DFT results

compound & space group & case & functional & remark & result \\
\hline
indium gallium zinc oxide & P2/m & substitutional Rh impurity at the Ga site, cations ordered, energetically most favourable configuration at each charge & r2SCAN & not checked against measurements & relaxation volume ΔV_rel of the +2 charge state, Fermi energy at the valence band edge 8.6 Å^3; Ω_rel for q = +2 with EF at the conduction-band minimum 15.0 Å^3; strain derivative of the defect formation energy, dE_f/dε, for biaxial tension in the (001) plane, q = +2, EF at the VBM 28 meV/%; strain derivative of the defect formation energy under uniaxial tension along [100], charge state +2, Fermi level at the VBM -10 meV/% \\
pre-reactive complex for gas-phase ligand exchange between RhF6 and Si2H6 to form RhHF5 and SiH3SiH2F & - & on the quartet potential energy surface & ωB97M-V//ωB97X-D3(BJ) & not checked against measurements & enthalpy relative to the separated reactants at 298 K -254.9 kJ/mol \\
hydroxylated monoclinic ZrO2(-111), with 4.5 bridging OH per nm² & - & reaction [C4H9S]* + MoCl5 → Cl* + [C4H9S]MoCl4 at a full inhibitor layer of butanethiol (bound by BuSH + OH* → C4H9S* + H2O; 3.0 per nm²), 1.33 nm² cell, gas at 10 Pa & transition-state theory on HSE06-D3(BJ)//r2SCAN+rVV10 & not checked against measurements; in the adsorbed product the ligand only bridges to the surface; no saddle was found; the products lie above the transition state; with estimated vibrations & lg(r_net / s⁻¹) per site, competing pathways excluded, T = 250 °C -1.7; lg(r_net / s⁻¹) per site, competing pathways excluded, T = 400 °C 2.8; lg(r_net / s⁻¹) per site, competing pathways excluded, T = 550 °C 4.0 \\
atomic Cl adsorbed on fluorinated anatase TiO2(101), with 5.2 terminal F and 5.2 bridging F per nm² & - & θ = 0.86 nm⁻² & rev-vdW-DF2//r2SCAN+rVV10 & not checked against measurements & adsorption energy (negative if bound) -0.15 eV; energy of adsorption from half an isolated Cl2 molecule 1.27 eV \\
Ru_n cluster (n = 2) on Si0.5Ge0.5(100)-(2×1) precovered with one H per dimerized surface atom & - & energetically lowest form found, including reactive binding to the surface & r2SCAN+rVV10 & this method missed its lab check; an atom lies within the surface; it reacts with the surface, and a lower structure may well be missing & average adatom–adatom binding energy per atom of the cluster, isolated-adatom reference (positive = attractive) 0.43 eV; per-atom energy with the bulk metal as zero 2.12 eV; mean adsorption energy per atom relative to free atoms (positive = exothermic) 4.55 eV \\
a free-standing (110) film of 2 cation layers cut from tetragonal (P42/nmc) HfO2 & - & indexed on a 3.6 × 3.6 × 5.2 Å cell, with 2 H2O taken up on each face per 26 Å² cell & r2SCAN+rVV10 & not checked against measurements & layer-resolved ECoN averaged over both slab faces, cation layer 1 from the surface 7.05 \\
bare molybdenum(110) & - & reaction Mo(CO)6 → Mo(CO)5* + CO* at a full inhibitor layer of HCOOH (bound by HCOOH → CHO2* + ½ H2; 7.2 per nm²), less one molecule per cell,, 1.54 nm² periodic slab model & r2SCAN+rVV10 & the inhibitors move aside, over an unknown barrier & atoms-in-molecules (AIM) charge of the reacting C atom at the transition state 0.81 e \\
4H-carborundum & - & Si-vacancy-assisted migration of Si-site N, path: the lowest for long-range travel within one plane, charge -2 & HSE06 & the supercell may bias an open shell's anisotropy; not checked against measurements & lowest eigenvalue of the saddle-point elastic dipole tensor relative to the orientation-averaged ground state (positive for lattice expansion) -10.2 eV; intermediate principal component of the activation elastic dipole, saddle point minus orientation-averaged ground state (positive if it expands the crystal) 12.3 eV; highest principal value of the activation elastic dipole tensor (saddle point minus orientation-averaged ground state, positive for expansion) 31.5 eV \\
N(CH3)2 on the Al/Ni-terminated (110) surface of NiAl at an initial Cl coverage of 7.5 atoms nm⁻² & - & periodic surface cell of 0.94 square nanometres & rev-vdW-DF2 & - & q_ads (Bader) -0.78 e; ΔΦ_ads -0.52 eV; top harmonic vibrational frequency of the adsorbed species 3146 cm^-1 \\
CH3NH2(ads) on Ru(0001) & - & - & RPBE//rev-vdW-DF2 & the same calculation in rev-vdW-DF2 missed its lab check & adsorption energy E_ads (negative = bound) -0.63 eV; ΔE_form with CH4, NH3 and H2 gases as the energy reference 0.53 eV \\
the gas-phase dissociative ionization e⁻ + FeF2(CO)3 → FeF(CO)3 + F⁺ + 2 e⁻ & - & - & r2SCAN-D4//ωB97X-D3(BJ) & not checked against measurements; a ground state's spin is unsure & minimum energy thermochemically required for the reaction at 0 K 20.81 eV \\
HfZrO4 & Cmmm & W on Hf's site & r2SCAN & the spin is unsure & local magnetic moment on the W atom in charge state -1, within its PAW sphere 2.42 μ_B \\